Simulation summary

Task: estimate the PBEsol result for CN3Nb2Ta2 (#139).
Answer: formation enthalpy -1.04 eV/atom

Q: What does AM05 give for CHfNTi (#123) (remark: doubtful: it includes the strain energy of another functional's geometry)?
A: The formation enthalpy is -1.40 eV/atom.

Q: What does PBEsol give for the niobium tungsten molybdenum carbide NbW2Mo3C6 (#156)?
A: The formation enthalpy is -0.25 eV/atom.

Q: What does r2SCAN+rVV10 give for Mn2STe (#6) (remark: doubtful: it includes the strain energy of another functional's geometry)?
A: The formation enthalpy is -0.74 eV/atom.

Q: What does optB88-vdW give for Ge2S3Se (P3m1) (remark: doubtful: it includes the strain energy of another functional's geometry)?
A: The formation enthalpy is -0.27 eV/atom.

Q: What does r2SCAN+rVV10 give for CGe2Sn (#156)?
A: The formation enthalpy is 0.52 eV/atom.

Task: estimate the PBE+D3(BJ) result for AsGaInSb (#160).
Answer: formation enthalpy -0.07 eV/atom

Task: estimate the PBE result for the zinc tin oxide ZnSnO2 (#107).
Answer: formation enthalpy -1.29 eV/atom